First-principles data

DFT-r2SCAN predicts that Nb₄Mo₃Ir (Pmmm) has an interband ε2 (0.5 eV) of 82, an interband ε2 (0.75 eV) of 51, an interband ε2 (1 eV) of 50, an interband ε2 (1.25 eV) of 54, an interband ε2 (1.5 eV) of 54 and an interband ε2 (2 eV) of 34. DFT-r2SCAN predicts that Y6Ag5Al (Cmmm) has an interband ε2 (3 eV) of 7.3 and an interband ε2 (5 eV) of 4.8. DFT-r2SCAN gives Ba₂Au₅Si₂ (P4/mmm) an interband ε2 (0.5 eV) of 28, an interband ε2 (0.75 eV) of 21, an interband ε2 (1 eV) of 16, an interband ε2 (1.25 eV) of 20, an interband ε2 (1.5 eV) of 18 and an interband ε2 (2 eV) of 9.1. DFT-r2SCAN predicts that La6CoIrPt2 (R3) has an interband ε2 (3 eV) of 9.8 and an interband ε2 (5 eV) of 7.3. DFT-r2SCAN gives CaCoRuAs₂ (I-4m2) an interband ε2 (3 eV) of 7.7 and an interband ε2 (5 eV) of 9.6. DFT-r2SCAN gives SrAgZn2 (R3m) an interband ε2 (3 eV) of 3.4 and an interband ε2 (5 eV) of 2.8. DFT-r2SCAN predicts that Sc₃Cu₂Au (P-3m1) has an interband ε2 (0.5 eV) of 88, an interband ε2 (0.75 eV) of 26, an interband ε2 (1 eV) of 12, an interband ε2 (1.25 eV) of 7.1, an interband ε2 (1.5 eV) of 7.1 and an interband ε2 (2 eV) of 5.7. DFT-r2SCAN predicts that ScAgSn₂ (P4/mmm) has an interband ε2 (3 eV) of 14 and an interband ε2 (5 eV) of 8.0. DFT-r2SCAN predicts that DyPtIn (P-62m) has an interband ε2 (3 eV) of 11 and an interband ε2 (5 eV) of 8.2. r²SCAN+rVV10 gives Ca2EuAsCl3 (P4/mmm) an interband ε2 (3 eV) of 2.6 and an interband ε2 (5 eV) of 3.2. DFT-r2SCAN predicts that HfCo₅B₂ (Immm) has an interband ε2 (0.5 eV) of 94, an interband ε2 (0.75 eV) of 67, an interband ε2 (1 eV) of 51, an interband ε2 (1.25 eV) of 34, an interband ε2 (1.5 eV) of 27 and an interband ε2 (2 eV) of 23. DFT-r2SCAN predicts that Sc₃RhGa₃Ge₂ (P-62m) has an interband ε2 (0.5 eV) of 30, an interband ε2 (0.75 eV) of 8.5, an interband ε2 (1 eV) of 16, an interband ε2 (1.25 eV) of 20, an interband ε2 (1.5 eV) of 20 and an interband ε2 (2 eV) of 20. DFT-r2SCAN predicts that BaGa (Pnma) has an interband ε2 (3 eV) of 12 and an interband ε2 (5 eV) of 5.0. r²SCAN+rVV10 predicts that AgMo₆Te₆ (C2/m) has an interband ε2 (3 eV) of 17 and an interband ε2 (5 eV) of 12. DFT-r2SCAN gives Ca₅Pd₆Si₆ (Im-3m) an interband ε2 (3 eV) of 9.3 and an interband ε2 (5 eV) of 5.5. DFT-r2SCAN gives YZr₇ (Fm-3m) an interband ε2 (0.5 eV) of 32, an interband ε2 (0.75 eV) of 39, an interband ε2 (1 eV) of 38, an interband ε2 (1.25 eV) of 31, an interband ε2 (1.5 eV) of 23 and an interband ε2 (2 eV) of 17. DFT-r2SCAN predicts that Zr4RhAg (Cmmm) has an interband ε2 (3 eV) of 14 and an interband ε2 (5 eV) of 10. r²SCAN+rVV10 predicts that ZrTaS₄ (C2/m) has an interband ε2 (3 eV) of 5.6 and an interband ε2 (5 eV) of 5.4. DFT-r2SCAN gives Ti₃MoNi (Cmcm) an interband ε2 (0.5 eV) of 97, an interband ε2 (0.75 eV) of 80, an interband ε2 (1 eV) of 54, an interband ε2 (1.25 eV) of 44, an interband ε2 (1.5 eV) of 41 and an interband ε2 (2 eV) of 32. DFT-r2SCAN gives TlRhPaS₃ (Cmcm) an interband ε2 (3 eV) of 8.5 and an interband ε2 (5 eV) of 8.4. DFT-r2SCAN predicts that SrCoRuAs2 (I-4m2) has an interband ε2 (0.5 eV) of 20, an interband ε2 (0.75 eV) of 14, an interband ε2 (1 eV) of 23, an interband ε2 (1.25 eV) of 24, an interband ε2 (1.5 eV) of 21 and an interband ε2 (2 eV) of 16. DFT-r2SCAN gives Sc₅MgPt₆ (Immm) an interband ε2 (3 eV) of 4.1 and an interband ε2 (5 eV) of 16. DFT-r2SCAN predicts that MgCuAu₄Zn₂ (R-3m) has an interband ε2 (0.5 eV) of 81, an interband ε2 (0.75 eV) of 42, an interband ε2 (1 eV) of 20, an interband ε2 (1.25 eV) of 14, an interband ε2 (1.5 eV) of 12 and an interband ε2 (2 eV) of 7.9. DFT-r2SCAN gives Ni₉InGa₂ (P4/mmm) an interband ε2 (3 eV) of 9.1 and an interband ε2 (5 eV) of 7.3.